| Formula | Space group | System | Method | Remark | Cell spin magnetic moment [μ_B] | Highest spin moment of any atom [μ_B] |
|---|---|---|---|---|---|---|
| Ga4PAs2Sb | Amm2 | neutral Sb vacancy, 32-atom cell | AM05 | doubtful: the moment doesn't fit the electron count, so bands are partly filled on this k-mesh | 0.634 | 0.128 |